Computed values

Q: What does PBEsol on HSE06 geometries give for a Fe_{Ga} center in gallium nitride (charge 0, spin 5/2, about C3v symmetry, nucleus: Ga with 4 N at 1.94 to 1.95 Å, 3.19 Å from the atom with the most spin, mean of 6 alike) (remark: the isotropic part lacks core polarization)?
A: The Fermi contact term for ⁶⁹Ga is 10.0 MHz and the Ga-69 dipolar hyperfine constant A_dip (A∥ = A_iso + 2A_dip) is 1.18 MHz.